{"compound": "Na₂PdC₂", "space_group": "P-3m1", "system": "carbon-site boron (B_C), substitution level 1/12", "method": "DFT (PBE)", "remark": "doubtful", "net spin moment of the cell [μB]": 1, "largest spin moment on one atom [μB]": 0.255}
{"compound": "MgCd2ZnSe4", "space_group": "I-4", "system": "neutral Cd vacancy (site 2 of 2), 32-atom cell", "method": "DFT (PBE)", "remark": "doubtful: the moment doesn't fit the electron count, so bands are partly filled on this k-mesh", "net spin moment of the cell [μB]": 1.203, "largest spin moment on one atom [μB]": 0.183}